DFT results

We ran WC on monoclinic Pd1 Pt1 Si2 (space group P2₁/m) (remark: doubtful: it includes the strain energy of another functional's geometry) and found that its formation enthalpy is -0.7 eV atom⁻¹.

When monoclinic As1 B3 P2 (space group Cm) is calculated with DFT-LDA, the formation enthalpy is -0.3 eV atom⁻¹.

When TaSiC2 (space group P63mc) is calculated with DFT-LDA, the formation enthalpy is 0.1 eV atom⁻¹.

When orthorhombic Ag2 Ge1 Mg1 S4 (space group Aem2) is calculated with GGA-PBEsol, the formation enthalpy is -0.5 eV atom⁻¹.

When trigonal Hf1 N1 Pb1 Sb1 (space group P3m1) is calculated with PET-OMat-S (machine-learned potential), the formation enthalpy is -0.5 eV atom⁻¹.

When tetragonal Ba3 O9 Ta1 Zr2 (space group P4/mmm) is calculated with SevenNet-0 (machine-learned potential), the formation enthalpy is -3.2 eV atom⁻¹.

We ran GGA-PBE on Ni4Cu5Sn3 (space group P3m1) and found that its formation enthalpy is 0.0 eV atom⁻¹.

We ran GGA-PBEsol on PbAl2ZrO6 (space group I-42m) and found that its formation enthalpy is -2.7 eV atom⁻¹.

We ran PBE+D3(BJ) on orthorhombic Bi3 Ga1 In2 (space group C222) (remark: doubtful: it includes the strain energy of another functional's geometry) and found that its formation enthalpy is 0.0 eV atom⁻¹.

We ran PET-OMat-S (machine-learned potential) on D023 titanium trialuminide and found that its formation enthalpy is -0.4 eV atom⁻¹. Experimentally, TiAl3 (γ, I4/mmm) has a formation enthalpy of -142.3 kJ/mol.

When tetragonal Al6 Nb1 W1 (space group P4/mmm) is calculated with GGA-PBEsol, the formation enthalpy is -0.3 eV atom⁻¹.

We ran PET-OMat-S (machine-learned potential) on trigonal Ga1 In1 N1 Sb1 (space group P3m1) and found that its formation enthalpy is 0.1 eV atom⁻¹.

When monoclinic La1 Lu1 Nb2 O8 (space group C2) is calculated with WC (remark: doubtful: it includes the strain energy of another functional's geometry), the formation enthalpy is -3.2 eV atom⁻¹.

When trigonal Co1 O2 Zn1 (space group P3m1) (ferromagnetic configuration) is calculated with GGA-PBE, the formation enthalpy is -1.1 eV atom⁻¹.

When tetragonal tantalum tetraiodide (space group P4/mcc) is calculated with r²SCAN, the formation enthalpy is -0.6 eV atom⁻¹.

When tetragonal Ga1 Li1 O6 Zr2 (space group P4/mmm) is calculated with GGA-PBE, the formation enthalpy is -2.1 eV atom⁻¹.